Computed values

We ran r2SCAN on a (010) slab of In₂Zr₃Te₆ (indium zirconium telluride) (C2/m) and found that its r2SCAN-calculated energy of nondissociative adsorption of H₂ is -0.19 eV.
We ran r2SCAN on a (100) slab of Ti₃ZnO (titanium zinc oxide) (Pm3̄m) and found that its r2SCAN-calculated energy of nondissociative adsorption of H₂ is -0.41 eV.
We ran r2SCAN on a (110) slab of intermetallic SrCuSn₂ (Cmcm) and found that its r2SCAN-calculated energy of nondissociative adsorption of H₂ is -0.09 eV.
When a (401̄) slab of Ga₂Ti₇O₆ (gallium titanium oxide) (C2/m) is calculated with r2SCAN, the r2SCAN-calculated energy of nondissociative adsorption of H₂ is -0.48 eV.